First-principles data

| Crystal | Space group | System | Theory | Result | observed |
|---|---|---|---|---|---|
| Mg2NiCu | No. 225 | - | DFT-PBEsol | bulk modulus 87 GPa | - |
| Cd3SSe2 | No. 44 | - | PET-MAD-S 1.6+D3(BJ) (machine-learned potential) | mean lattice thermal conductivity at 300 K 6.715 W/(m K); mean lattice thermal conductivity at 300 K with a single isotope of each element 6.929 W/(m K) | - |
| Ni3Sn | P63/mmc | -1.6% biaxial strain in the (10-10) plane | DFT-r2SCAN | lattice constant c 4.141 Å; density 9.944 g/cm³; mean distance to the nearest neighbour 2.514 Å; shortest distance from Sn to its first shell of neighbours 2.582 Å; longest distance from Sn to its first shell of neighbours 2.643 Å; strain normal to the (10-10) plane 1.427 % | unstrained Ni3Sn (Mg3Cd type (D0_19), low-temperature form, P63/mmc): a = 5.293, c = 4.243 Å (Ni-rich limit of homogeneity range) |
| NiPt5Fe2 | No. 139 | under biaxial strain of -3.6% in the (001) plane, other dimensions fixed | HISS | computed band gap 0.00 eV | - |